Computed values

Compound  Space group  Functional  Formation energy per atom [eV atom⁻¹]
TiPtCu  P4/nmm, tetragonal  N12  -0.5
Pb5SSeTe3  R3m, rhombohedral  r2SCAN meta-GGA  -0.4
Mg2AlBiO6  R3, rhombohedral  r2SCAN meta-GGA  -2.3
TaNiCuSi2  I-4m2, tetragonal  SevenNet-0 (machine-learned potential)  -0.4
V5Ir  Cmmm  DFT (PBEsol)  -0.3
TiCoAg  I4mm, tetragonal  RPA@r2SCAN  0.0
hexagonal Sc3In  P6_3/mmc, hexagonal  HSE06 hybrid DFT  -0.3
InScSeTe2  R-3m, rhombohedral  rVV10  -0.8